Relaxed structures from a DFT study of Ge on Zn's site in ZnSe (F-43m)

They can include metastable forms and reference structures, such as a clean host or a free molecule. Learned potentials proposed many of the starting structures, and made any amorphous part.

A periodic cell (GeSe108Zn107), relaxed in HSE06:
216
Lattice="0 16.9995 0 -16.9995 0 0 0 0 16.9995" pbc="T T T"
Zn -11.332 0 0
Zn -5.669 0.001 -0.001
Zn -8.5 2.835 0
Zn -14.124 2.876 0.003
Zn -2.883 2.882 0.003
Zn -5.687 5.687 0.004
Zn 0 5.667 0
Zn -14.165 8.5 0
Zn -8.499 8.501 0
Zn -2.834 8.5 0
Zn -11.312 11.313 0.003
Zn 0.001 11.331 -0.001
Zn -14.118 14.117 0.003
Zn -8.5 14.165 0
Se -9.916 1.417 1.417
Se -4.254 1.42 1.418
Se -12.717 4.283 1.424
Se -7.086 4.253 1.418
Se -1.419 4.252 1.419
Se -15.582 7.083 1.417
Se -9.907 7.092 1.422
Se -4.252 7.087 1.418
Se -12.747 9.913 1.418
Se -7.089 9.91 1.422
Se -1.416 9.916 1.416
Se -15.58 12.746 1.418
Se -9.913 12.748 1.418
Se -4.277 12.722 1.422
Se -12.747 15.58 1.419
Se -7.083 15.583 1.416
Se -1.524 15.475 1.524
Se -15.458 1.542 1.552
Zn -8.5 0 2.834
Zn -11.325 2.838 2.838
Zn -5.671 2.836 2.836
Zn -14.162 5.674 2.837
Zn -8.498 5.669 2.837
Zn -2.835 5.671 2.835
Zn -11.331 8.501 2.837
Zn -5.667 8.5 2.837
Zn 0 8.5 2.834
Zn -14.164 11.329 2.836
Zn -8.5 11.332 2.837
Zn -2.836 11.328 2.836
Zn -11.329 14.164 2.835
Zn -5.672 14.164 2.836
Zn -2.873 0.005 2.873
Zn -0.003 2.882 2.883
Zn -16.995 14.127 2.873
Zn -14.118 16.997 2.883
Se -12.715 1.426 4.285
Se -7.086 1.419 4.252
Se -1.418 1.42 4.253
Se -15.574 4.285 4.285
Se -9.912 4.255 4.254
Se -4.25 4.251 4.25
Se -12.744 7.088 4.254
Se -7.082 7.084 4.252
Se -1.418 7.087 4.252
Se -15.581 9.913 4.252
Se -9.915 9.917 4.252
Se -4.253 9.915 4.253
Se -12.749 12.749 4.25
Se -7.085 12.747 4.253
Se -1.422 12.722 4.277
Se -15.58 15.581 4.253
Se -9.913 15.581 4.252
Se -4.277 15.577 4.277
Zn -5.683 0.004 5.683
Zn 0.001 0.001 5.668
Zn -14.162 2.838 5.674
Zn -8.499 2.837 5.668
Zn -2.836 2.836 5.671
Zn -11.33 5.669 5.669
Zn -5.667 5.668 5.667
Zn -0.003 5.687 5.687
Zn -14.162 8.501 5.668
Zn -8.499 8.5 5.668
Zn -2.837 8.5 5.667
Zn -16.996 11.317 5.683
Zn -11.332 11.333 5.667
Zn -5.668 11.332 5.668
Zn -14.164 14.164 5.671
Zn -8.5 14.163 5.667
Zn -2.836 14.164 5.672
Zn -11.312 16.996 5.687
Se -15.582 1.418 7.084
Se -9.907 1.423 7.092
Se -4.252 1.419 7.086
Se -12.745 4.255 7.088
Se -7.083 4.254 7.083
Se -1.418 4.253 7.086
Se -15.577 7.092 7.092
Se -9.914 7.085 7.084
Se -4.252 7.084 7.082
Se -12.746 9.917 7.083
Se -7.083 9.916 7.083
Se -1.422 9.91 7.089
Se -15.581 12.748 7.086
Se -9.915 12.747 7.082
Se -4.253 12.747 7.085
Se -12.747 15.581 7.086
Se -7.09 15.578 7.09
Se -1.416 15.583 7.083
Zn -14.165 0 8.5
Zn -8.499 0 8.499
Zn -2.834 0 8.5
Zn -11.332 2.837 8.502
Zn -5.668 2.837 8.499
Zn 0 2.835 8.5
Zn -14.163 5.668 8.502
Zn -8.5 5.668 8.5
Zn -2.837 5.669 8.498
Zn -11.332 8.5 8.5
Zn -5.668 8.5 8.499
Zn 0 8.501 8.499
Zn -14.162 11.331 8.499
Zn -8.499 11.332 8.499
Zn -2.837 11.332 8.5
Zn -11.331 14.162 8.498
Zn -5.667 14.163 8.5
Zn 0 14.165 8.5
Se -12.748 1.419 9.914
Se -7.092 1.423 9.907
Se -1.417 1.417 9.916
Se -15.581 4.252 9.914
Se -9.916 4.253 9.917
Se -4.254 4.255 9.912
Se -12.746 7.083 9.917
Se -7.084 7.085 9.915
Se -1.422 7.092 9.907
Se -15.577 9.907 9.907
Se -9.914 9.915 9.915
Se -4.252 9.917 9.915
Se -12.744 12.745 9.912
Se -7.082 12.747 9.915
Se -1.418 12.747 9.913
Se -15.582 15.583 9.916
Se -9.907 15.578 9.907
Se -4.252 15.581 9.913
Zn -11.313 0.004 11.313
Zn 0 0 11.332
Zn -14.166 2.834 11.332
Zn -8.502 2.837 11.332
Zn -2.837 2.838 11.325
Zn -16.996 5.686 11.314
Zn -11.333 5.666 11.333
Zn -5.669 5.669 11.331
Zn -14.163 8.498 11.332
Zn -8.5 8.5 11.332
Zn -2.837 8.501 11.331
Zn -11.33 11.33 11.33
Zn -5.667 11.333 11.332
Zn -0.004 11.312 11.312
Zn -14.162 14.162 11.325
Zn -8.498 14.162 11.331
Zn -2.835 14.164 11.329
Zn -5.687 16.996 11.312
Se -9.914 1.419 12.748
Se -4.284 1.426 12.715
Se -12.75 4.25 12.75
Se -7.087 4.255 12.745
Se -1.424 4.283 12.717
Se -15.581 7.085 12.748
Se -9.917 7.083 12.746
Se -4.254 7.088 12.744
Se -12.745 9.912 12.745
Se -7.083 9.917 12.746
Se -1.418 9.913 12.747
Se -15.574 12.715 12.715
Se -9.912 12.745 12.744
Se -4.25 12.749 12.749
Se -12.717 15.575 12.717
Se -7.086 15.581 12.747
Se -1.419 15.58 12.747
Se -15.582 1.417 12.75
Zn -0.003 2.876 14.124
Zn -0.003 14.117 14.118
Zn -14.123 16.997 14.123
Zn -2.883 16.997 14.118
Zn -8.5 0 14.165
Zn -11.332 2.834 14.166
Zn -5.674 2.838 14.162
Zn -14.166 5.668 14.166
Zn -8.502 5.668 14.163
Zn -2.837 5.674 14.162
Zn -11.332 8.498 14.163
Zn -5.668 8.501 14.162
Zn 0 8.5 14.165
Zn -14.162 11.325 14.162
Zn -8.499 11.331 14.162
Zn -2.836 11.329 14.164
Zn -11.325 14.162 14.162
Zn -5.671 14.164 14.164
Se -1.551 1.541 15.459
Se -15.458 15.448 15.458
Se -12.75 1.417 15.582
Se -7.084 1.418 15.582
Se -15.582 4.249 15.582
Se -9.914 4.252 15.581
Se -4.284 4.285 15.574
Se -12.748 7.085 15.581
Se -7.092 7.092 15.577
Se -1.417 7.083 15.582
Se -15.582 9.916 15.582
Se -9.907 9.907 15.577
Se -4.252 9.913 15.581
Se -12.715 12.715 15.574
Se -7.086 12.748 15.581
Se -1.418 12.746 15.58
Se -9.916 15.583 15.582
Se -4.253 15.581 15.58
Ge -16.987 0.012 16.988
Zn -11.313 5.686 16.996
Zn -5.683 11.317 16.996
Zn -2.873 14.126 16.995

A periodic cell (GeSe108Zn107, charge +1, net moment 1 μB), relaxed in HSE06:
216
Lattice="0 16.9995 0 -16.9995 0 0 0 0 16.9995" pbc="T T T"
Zn -11.333 0.005 0
Zn -5.711 0.044 0.037
Zn -8.508 2.841 0.002
Zn -2.833 2.852 0
Zn -16.995 5.666 0
Zn -11.333 5.667 0
Zn -5.671 5.666 0
Zn -14.158 8.491 0.002
Zn -2.833 8.48 0
Zn -16.956 11.289 0.037
Zn -11.333 11.328 0
Zn -14.147 14.166 0
Zn -8.519 14.166 0
Ge -2.831 14.167 -0.002
Se -15.576 1.424 1.422
Se -9.918 1.419 1.416
Se -4.25 1.429 1.417
Se -12.748 4.252 1.418
Se -7.085 4.252 1.416
Se -1.415 4.253 1.418
Se -15.581 7.082 1.416
Se -9.918 7.082 1.418
Se -4.251 7.08 1.418
Se -12.748 9.914 1.416
Se -7.089 9.91 1.422
Se -1.416 9.904 1.417
Se -15.571 12.749 1.417
Se -9.92 12.748 1.418
Se -12.746 15.584 1.418
Se -7.095 15.584 1.417
Se -4.295 12.705 1.461
Se -1.37 15.631 1.466
Zn -14.156 0.002 2.835
Zn -8.513 0.01 2.843
Zn -16.998 2.844 2.835
Zn -11.333 2.836 2.836
Zn -5.676 2.846 2.843
Zn -14.163 5.666 2.836
Zn -8.503 5.667 2.836
Zn -2.833 5.666 2.838
Zn -16.99 8.487 2.843
Zn -11.333 8.497 2.836
Zn -5.668 8.49 2.835
Zn -14.154 11.323 2.843
Zn -8.51 11.331 2.835
Zn -11.333 14.166 2.838
Zn -2.871 0.044 2.878
Zn -2.796 11.29 2.876
Zn -16.956 14.129 2.877
Zn -5.709 14.204 2.876
Se -12.748 1.418 4.251
Se -7.084 1.418 4.251
Se -1.41 1.424 4.257
Se -15.581 4.251 4.251
Se -9.917 4.25 4.251
Se -4.25 4.252 4.252
Se -12.749 7.083 4.251
Se -7.084 7.082 4.251
Se -1.417 7.082 4.252
Se -15.582 9.915 4.251
Se -9.917 9.915 4.251
Se -4.256 9.91 4.256
Se -12.748 12.75 4.252
Se -7.089 12.744 4.256
Se -1.416 12.749 4.262
Se -15.576 15.589 4.257
Se -9.918 15.583 4.252
Se -4.25 15.584 4.262
Zn -16.998 0.002 5.677
Zn -11.333 0.003 5.67
Zn -5.677 0.01 5.68
Zn -14.164 2.835 5.669
Zn -8.503 2.837 5.67
Zn -2.835 2.842 5.675
Zn -16.997 5.666 5.67
Zn -11.333 5.667 5.668
Zn -5.669 5.667 5.67
Zn -14.163 8.496 5.67
Zn -8.502 8.498 5.668
Zn -2.831 8.492 5.674
Zn -16.99 11.323 5.679
Zn -11.333 11.33 5.67
Zn -5.668 11.331 5.677
Zn -14.158 14.164 5.675
Zn -8.508 14.169 5.674
Zn -2.833 14.166 5.686
Se -15.581 1.418 7.084
Se -9.917 1.418 7.083
Se -4.25 1.419 7.085
Se -12.749 4.25 7.083
Se -7.084 4.25 7.083
Se -1.415 4.252 7.085
Se -15.582 7.083 7.083
Se -9.917 7.083 7.083
Se -4.251 7.082 7.085
Se -12.749 9.916 7.083
Se -7.084 9.915 7.084
Se -1.417 9.914 7.085
Se -9.918 12.748 7.085
Se -4.251 12.749 7.087
Se -15.581 12.75 7.085
Se -12.748 15.585 7.085
Se -7.085 15.583 7.085
Se -1.415 15.584 7.087
Zn -14.163 0.003 8.5
Zn -8.503 0.003 8.5
Zn -2.833 0.005 8.5
Zn -16.997 2.836 8.5
Zn -11.333 2.835 8.5
Zn -5.669 2.836 8.5
Zn -14.164 5.666 8.5
Zn -8.502 5.667 8.5
Zn -2.833 5.667 8.5
Zn -16.997 8.497 8.5
Zn -11.333 8.498 8.5
Zn -5.669 8.497 8.5
Zn -14.163 11.33 8.5
Zn -8.503 11.33 8.5
Zn -2.833 11.328 8.5
Zn -16.995 14.166 8.5
Zn -11.333 14.166 8.5
Zn -5.671 14.166 8.5
Se -12.749 1.418 9.916
Se -7.084 1.418 9.915
Se -1.417 1.419 9.915
Se -15.582 4.25 9.916
Se -9.917 4.25 9.916
Se -4.251 4.252 9.915
Se -12.749 7.083 9.916
Se -7.084 7.083 9.916
Se -1.415 7.081 9.914
Se -15.581 9.915 9.915
Se -9.917 9.915 9.916
Se -4.25 9.914 9.915
Se -12.748 12.748 9.914
Se -7.085 12.75 9.915
Se -1.415 12.749 9.913
Se -15.581 15.583 9.915
Se -9.918 15.585 9.915
Se -4.251 15.584 9.913
Zn -16.99 0.01 11.321
Zn -11.333 0.003 11.33
Zn -5.668 0.002 11.323
Zn -14.163 2.836 11.33
Zn -8.502 2.835 11.331
Zn -2.831 2.841 11.325
Zn -16.997 5.667 11.33
Zn -11.333 5.666 11.331
Zn -5.669 5.666 11.33
Zn -14.164 8.498 11.331
Zn -8.503 8.496 11.33
Zn -2.835 8.491 11.325
Zn -16.998 11.331 11.323
Zn -11.333 11.33 11.33
Zn -5.676 11.323 11.32
Zn -14.158 14.169 11.325
Zn -8.508 14.164 11.325
Zn -2.833 14.166 11.314
Se -15.582 1.418 12.749
Se -9.917 1.418 12.748
Se -4.256 1.423 12.743
Se -12.749 4.25 12.748
Se -7.084 4.251 12.748
Se -1.417 4.251 12.747
Se -15.581 7.082 12.748
Se -9.917 7.083 12.748
Se -4.25 7.082 12.747
Se -12.748 9.915 12.748
Se -7.084 9.915 12.749
Se -1.41 9.909 12.742
Se -15.576 12.744 12.742
Se -4.25 12.749 12.738
Se -9.918 12.75 12.747
Se -12.748 15.583 12.747
Se -7.09 15.589 12.742
Se -1.416 15.583 12.738
Zn -2.797 0.042 14.124
Zn -2.871 11.288 14.122
Zn -5.71 14.129 14.123
Zn -16.957 14.202 14.123
Zn -14.154 0.01 14.157
Zn -8.51 0.002 14.164
Zn -16.99 2.846 14.157
Zn -11.333 2.836 14.164
Zn -5.668 2.844 14.164
Zn -14.163 5.667 14.164
Zn -8.503 5.666 14.163
Zn -2.833 5.666 14.162
Zn -16.998 8.489 14.164
Zn -11.333 8.497 14.164
Zn -5.677 8.487 14.156
Zn -14.156 11.331 14.164
Zn -8.513 11.323 14.156
Zn -11.333 14.166 14.162
Se -1.369 12.7 15.535
Se -4.299 15.63 15.536
Se -12.748 1.419 15.583
Se -7.09 1.424 15.577
Se -1.416 1.428 15.583
Se -15.581 4.252 15.583
Se -9.918 4.252 15.581
Se -4.251 4.253 15.582
Se -12.748 7.081 15.581
Se -7.085 7.081 15.583
Se -1.415 7.08 15.581
Se -15.575 9.909 15.577
Se -9.918 9.914 15.583
Se -4.25 9.904 15.582
Se -12.746 12.749 15.582
Se -7.095 12.749 15.582
Se -15.572 15.583 15.582
Se -9.92 15.584 15.581
Zn -16.957 0.043 16.964
Zn -14.158 2.841 16.997
Zn -8.508 8.492 16.997
Zn -5.709 11.29 16.962

A periodic cell (GeSe108Zn107, charge +2), relaxed in HSE06:
216
Lattice="0 16.9995 0 -16.9995 0 0 0 0 16.9995" pbc="T T T"
Zn -11.333 0.009 -0.001
Zn -14.167 2.833 -0.002
Zn -8.499 2.833 0
Zn -2.833 2.874 -0.001
Zn -16.991 5.667 -0.001
Zn -11.333 5.666 -0.001
Zn -5.675 5.666 0
Zn -14.167 8.5 0
Zn -8.5 8.5 -0.001
Zn -2.833 8.459 0
Zn -11.333 11.325 0
Zn -14.126 14.167 -0.001
Zn -8.54 14.166 0
Ge -2.834 14.166 0
Zn -5.716 0.05 0.08
Zn -16.95 11.283 0.08
Se -15.599 1.401 1.42
Se -9.917 1.42 1.414
Se -4.249 1.442 1.415
Se -12.753 4.246 1.414
Se -7.086 4.251 1.414
Se -1.414 4.258 1.419
Se -15.579 7.082 1.414
Se -9.913 7.087 1.415
Se -4.253 7.076 1.419
Se -12.749 9.913 1.414
Se -7.068 9.932 1.421
Se -1.417 9.891 1.416
Se -9.924 12.747 1.419
Se -15.557 12.751 1.415
Se -4.215 12.784 1.381
Se -1.452 15.548 1.38
Se -12.742 15.586 1.419
Se -7.108 15.582 1.416
Zn -14.154 0 2.832
Zn -11.335 2.838 2.835
Zn 0 2.846 2.832
Zn -14.161 5.665 2.835
Zn -8.505 5.668 2.835
Zn -2.833 5.666 2.841
Zn -11.331 8.495 2.835
Zn -5.667 8.487 2.833
Zn -8.513 11.333 2.833
Zn -11.333 14.166 2.841
Zn -8.525 0.019 2.852
Zn -2.913 0.05 2.883
Zn -5.686 2.858 2.852
Zn -16.98 8.475 2.852
Zn -14.141 11.314 2.852
Zn -2.753 11.282 2.884
Zn -16.949 14.086 2.883
Zn -5.716 14.245 2.883
Se -12.752 1.415 4.248
Se -1.412 1.401 4.233
Se -15.584 4.248 4.247
Se -9.917 4.251 4.249
Se -12.749 7.082 4.249
Se -7.082 7.085 4.248
Se -9.914 9.918 4.248
Se -4.254 9.932 4.234
Se -7.067 12.745 4.234
Se -15.599 15.587 4.233
Se -7.085 1.419 4.251
Se -4.247 4.251 4.253
Se -1.419 7.082 4.253
Se -15.581 9.915 4.251
Se -12.749 12.752 4.253
Se -1.417 12.75 4.275
Se -9.917 15.581 4.253
Se -4.249 15.582 4.274
Zn -11.335 0.003 5.671
Zn -5.686 0.019 5.691
Zn 0 0 5.679
Zn -14.164 2.835 5.668
Zn -8.506 2.84 5.673
Zn -2.834 2.833 5.666
Zn -16.997 5.665 5.671
Zn -11.333 5.667 5.669
Zn -5.669 5.668 5.671
Zn -14.16 8.493 5.673
Zn -8.502 8.498 5.668
Zn -2.832 8.5 5.666
Zn -16.98 11.314 5.691
Zn -11.331 11.331 5.671
Zn -5.667 11.333 5.679
Zn -14.167 14.166 5.666
Zn -8.499 14.167 5.666
Zn -2.833 14.166 5.707
Se -15.584 1.415 7.08
Se -9.917 1.416 7.083
Se -4.247 1.42 7.083
Se -12.75 4.249 7.082
Se -1.418 4.246 7.079
Se -7.083 4.251 7.084
Se -15.583 7.083 7.083
Se -9.916 7.084 7.082
Se -4.248 7.087 7.079
Se -12.749 9.917 7.084
Se -7.082 9.918 7.081
Se -1.419 9.913 7.084
Se -4.253 12.747 7.09
Se -15.579 12.752 7.084
Se -9.913 12.751 7.079
Se -12.753 15.582 7.079
Se -7.086 15.581 7.084
Se -1.414 15.586 7.09
Zn -14.161 0.003 8.497
Zn -8.505 0.003 8.501
Zn -2.833 0.009 8.499
Zn -16.997 2.839 8.497
Zn -11.333 2.836 8.499
Zn -5.669 2.838 8.501
Zn -14.163 5.667 8.499
Zn -8.503 5.667 8.499
Zn -2.833 5.667 8.5
Zn -16.997 8.495 8.501
Zn -11.333 8.497 8.499
Zn -5.669 8.495 8.498
Zn -14.161 11.331 8.501
Zn -8.505 11.331 8.498
Zn -2.833 11.325 8.499
Zn -16.991 14.167 8.499
Zn -11.333 14.167 8.499
Zn -5.675 14.166 8.5
Se -12.748 1.417 9.915
Se -7.081 1.415 9.918
Se -1.418 1.42 9.915
Se -9.915 4.249 9.917
Se -4.248 4.246 9.92
Se -15.583 4.251 9.915
Se -12.75 7.084 9.917
Se -7.083 7.082 9.915
Se -1.418 7.087 9.92
Se -15.584 9.918 9.918
Se -9.917 9.917 9.915
Se -4.248 9.913 9.915
Se -1.414 12.747 9.908
Se -12.753 12.752 9.92
Se -7.086 12.752 9.915
Se -15.579 15.581 9.915
Se -9.912 15.581 9.92
Se -4.252 15.586 9.908
Zn -16.98 0.02 11.307
Zn -11.331 0.003 11.327
Zn -5.666 0 11.32
Zn -14.159 2.84 11.326
Zn -8.501 2.835 11.331
Zn -2.832 2.833 11.333
Zn -16.997 5.669 11.327
Zn -11.333 5.667 11.33
Zn -5.669 5.665 11.328
Zn -14.164 8.498 11.331
Zn -8.506 8.493 11.326
Zn -2.834 8.5 11.333
Zn -11.335 11.331 11.328
Zn -5.686 11.314 11.308
Zn 0 11.334 11.32
Zn -14.167 14.168 11.333
Zn -8.499 14.166 11.333
Zn -2.833 14.167 11.293
Se -15.58 1.419 12.747
Se -12.748 4.251 12.749
Se -1.418 4.252 12.745
Se -9.917 7.083 12.75
Se -4.247 7.082 12.746
Se -7.085 9.915 12.747
Se -9.917 12.752 12.746
Se -4.249 12.751 12.724
Se -12.748 15.581 12.745
Se -1.416 15.583 12.723
Se -9.914 1.415 12.751
Se -4.254 1.401 12.765
Se -7.081 4.248 12.751
Se -15.584 7.086 12.751
Se -12.752 9.919 12.751
Se -1.412 9.933 12.765
Se -15.599 12.746 12.765
Se -7.067 15.587 12.765
Zn -14.141 0.02 14.146
Zn -2.753 0.05 14.116
Zn -16.98 2.859 14.146
Zn -5.686 8.475 14.147
Zn -8.525 11.314 14.147
Zn -2.913 11.283 14.116
Zn -5.716 14.087 14.116
Zn -16.95 14.246 14.116
Zn -8.512 0 14.166
Zn -11.331 2.839 14.163
Zn -5.666 2.846 14.166
Zn -14.161 5.669 14.163
Zn -8.505 5.665 14.163
Zn -2.833 5.667 14.157
Zn -11.335 8.495 14.163
Zn 0 8.488 14.166
Zn -14.154 11.334 14.166
Zn -11.333 14.167 14.157
Se -12.748 1.42 15.584
Se -7.067 1.401 15.578
Se -1.416 1.443 15.582
Se -9.912 4.246 15.584
Se -15.579 4.251 15.584
Se -4.252 4.258 15.58
Se -12.753 7.087 15.584
Se -7.086 7.082 15.585
Se -1.414 7.076 15.58
Se -15.599 9.933 15.578
Se -9.917 9.913 15.585
Se -4.249 9.891 15.583
Se -12.742 12.747 15.58
Se -7.108 12.75 15.583
Se -1.452 12.786 15.618
Se -4.213 15.548 15.617
Se -15.557 15.583 15.582
Se -9.924 15.586 15.58
Zn -16.95 0.05 16.919
Zn -5.717 11.283 16.919

A periodic cell (GeSe108Zn107, charge +1, net moment 1 μB), relaxed in HSE06:
216
Lattice="0 16.9995 0 -16.9995 0 0 0 0 16.9995" pbc="T T T"
Zn -11.314 0.001 0
Zn -5.686 0.001 0
Zn -8.5 2.838 0
Zn -2.877 2.878 0.036
Zn -5.675 5.675 0.002
Zn 0 5.686 0
Zn -14.161 8.5 0
Zn -8.499 8.5 -0.001
Zn -2.838 8.5 0
Zn -11.324 11.325 0.002
Zn 0 11.314 0
Zn -14.122 14.122 0.037
Zn -8.5 14.162 0
Se -9.913 1.418 1.417
Se -4.262 1.418 1.417
Se -12.742 4.257 1.422
Se -7.084 4.253 1.416
Se -1.417 4.262 1.417
Se -15.581 7.087 1.417
Se -9.914 7.086 1.418
Se -4.252 7.085 1.416
Se -12.747 9.915 1.416
Se -7.084 9.916 1.418
Se -1.417 9.913 1.417
Se -15.582 12.738 1.417
Se -9.915 12.748 1.416
Se -4.255 12.744 1.422
Se -12.738 15.583 1.417
Se -7.086 15.582 1.417
Se -15.535 1.465 1.467
Se -1.46 15.54 1.46
Zn -8.5 0 2.837
Zn -11.322 2.836 2.835
Zn -5.679 2.844 2.843
Zn -14.164 5.677 2.835
Zn -8.5 5.67 2.836
Zn -2.843 5.68 2.843
Zn -11.33 8.5 2.836
Zn -5.669 8.5 2.836
Zn 0 8.5 2.837
Zn -14.156 11.32 2.843
Zn -8.499 11.331 2.836
Zn -2.835 11.323 2.834
Zn -11.32 14.157 2.843
Zn -5.676 14.165 2.835
Zn -2.876 0.039 2.875
Zn -0.037 2.878 2.878
Zn -16.961 14.124 2.876
Zn -14.121 16.963 2.878
Se -12.742 1.424 4.257
Se -7.085 1.417 4.252
Se -1.417 1.418 4.262
Se -15.576 4.258 4.257
Se -9.915 4.252 4.251
Se -4.251 4.251 4.251
Se -12.748 7.085 4.251
Se -7.083 7.084 4.25
Se -1.416 7.085 4.252
Se -15.583 9.915 4.252
Se -9.915 9.917 4.25
Se -4.251 9.916 4.251
Se -12.748 12.749 4.251
Se -7.083 12.749 4.251
Se -1.422 12.744 4.255
Se -15.582 15.583 4.262
Se -9.915 15.584 4.252
Se -4.255 15.578 4.255
Zn -11.324 -0.002 5.675
Zn -5.674 0.003 5.674
Zn 0 0.001 5.685
Zn -14.164 2.836 5.677
Zn -8.5 2.837 5.669
Zn -2.843 2.844 5.679
Zn -11.331 5.669 5.668
Zn -5.669 5.67 5.669
Zn -0.002 5.676 5.675
Zn -14.163 8.5 5.669
Zn -8.499 8.5 5.668
Zn -2.836 8.501 5.669
Zn -16.997 11.326 5.674
Zn -11.329 11.33 5.669
Zn -5.668 11.332 5.668
Zn -14.156 14.157 5.679
Zn -8.499 14.164 5.669
Zn -2.835 14.165 5.676
Se -15.581 1.419 7.086
Se -9.914 1.419 7.085
Se -4.252 1.417 7.084
Se -12.748 4.252 7.084
Se -7.083 4.252 7.083
Se -1.416 4.253 7.084
Se -15.581 7.086 7.085
Se -9.916 7.084 7.083
Se -4.251 7.084 7.083
Se -12.748 9.917 7.083
Se -7.083 9.917 7.083
Se -1.418 9.916 7.084
Se -15.583 12.748 7.084
Se -9.916 12.749 7.083
Se -4.251 12.749 7.083
Se -12.747 15.584 7.084
Se -7.084 15.582 7.084
Se -1.417 15.582 7.086
Zn -14.161 0 8.499
Zn -8.499 0.001 8.499
Zn -2.838 0 8.5
Zn -11.33 2.837 8.499
Zn -5.669 2.837 8.5
Zn 0 2.838 8.499
Zn -14.163 5.67 8.499
Zn -8.5 5.669 8.499
Zn -2.836 5.67 8.499
Zn -11.331 8.5 8.499
Zn -5.668 8.5 8.499
Zn 0 8.5 8.499
Zn -14.163 11.33 8.5
Zn -8.499 11.332 8.499
Zn -2.836 11.331 8.499
Zn -11.33 14.164 8.5
Zn -5.669 14.164 8.499
Zn 0 14.162 8.5
Se -12.747 1.417 9.914
Se -7.085 1.419 9.914
Se -1.417 1.418 9.912
Se -15.583 4.252 9.914
Se -9.916 4.252 9.916
Se -4.251 4.252 9.915
Se -12.748 7.084 9.916
Se -7.083 7.084 9.916
Se -1.418 7.086 9.914
Se -15.581 9.915 9.914
Se -9.916 9.917 9.916
Se -4.251 9.917 9.915
Se -12.748 12.749 9.915
Se -7.083 12.749 9.915
Se -1.416 12.748 9.914
Se -15.581 15.582 9.912
Se -9.914 15.582 9.914
Se -4.252 15.584 9.914
Zn -11.325 0.003 11.324
Zn -5.675 -0.002 11.324
Zn 0 0 11.314
Zn -14.157 2.843 11.32
Zn -8.5 2.837 11.33
Zn -2.835 2.836 11.322
Zn -16.997 5.675 11.324
Zn -11.33 5.67 11.33
Zn -5.668 5.669 11.331
Zn -14.163 8.5 11.33
Zn -8.5 8.5 11.331
Zn -2.836 8.5 11.329
Zn -11.331 11.331 11.331
Zn -5.67 11.33 11.329
Zn -0.002 11.325 11.324
Zn -14.164 14.165 11.322
Zn -8.5 14.164 11.329
Zn -2.843 14.157 11.32
Se -15.582 1.417 12.738
Se -9.915 1.417 12.747
Se -4.257 1.424 12.742
Se -12.748 4.251 12.748
Se -7.084 4.252 12.748
Se -1.422 4.257 12.742
Se -15.583 7.085 12.747
Se -9.916 7.084 12.748
Se -4.251 7.085 12.748
Se -12.748 9.916 12.748
Se -7.083 9.917 12.748
Se -1.416 9.915 12.747
Se -15.576 12.743 12.742
Se -9.915 12.749 12.748
Se -4.251 12.749 12.748
Se -12.742 15.578 12.742
Se -7.084 15.584 12.747
Se -1.417 15.583 12.737
Zn -14.124 0.036 14.124
Zn -16.963 2.876 14.123
Zn -0.037 14.122 14.121
Zn -2.878 16.963 14.121
Zn -8.5 0 14.161
Zn -11.321 2.843 14.157
Zn -5.677 2.836 14.164
Zn -14.157 5.679 14.157
Zn -8.5 5.67 14.163
Zn -2.835 5.677 14.164
Zn -11.33 8.5 14.163
Zn -5.669 8.5 14.163
Zn 0 8.5 14.161
Zn -14.164 11.323 14.164
Zn -8.5 11.33 14.163
Zn -2.843 11.32 14.156
Zn -11.322 14.165 14.164
Zn -5.68 14.157 14.156
Se -1.466 1.464 15.535
Se -15.536 15.533 15.535
Se -12.738 1.417 15.582
Se -7.086 1.419 15.581
Se -15.582 4.261 15.582
Se -9.915 4.252 15.583
Se -4.257 4.258 15.576
Se -12.747 7.085 15.583
Se -7.085 7.085 15.581
Se -1.417 7.087 15.581
Se -15.581 9.913 15.581
Se -9.914 9.915 15.581
Se -4.252 9.915 15.583
Se -12.742 12.743 15.576
Se -7.085 12.748 15.583
Se -1.417 12.738 15.582
Se -9.913 15.582 15.581
Se -4.262 15.583 15.582
Ge -16.997 0.002 16.997
Zn -14.124 2.876 16.964
Zn -11.325 5.675 16.997
Zn -5.674 11.326 16.997
Zn -2.876 14.124 16.961
